Simulation summary

ScPtAu (space group No. 107) by PBEsol => c13 122.2 GPa, c33 244.6 GPa, c44 62.73 GPa, direction-averaged Drude plasma frequency 4.614 eV, unscreened plasma energy in the basal plane 4.405 eV, ωp ∥ c 5.005 eV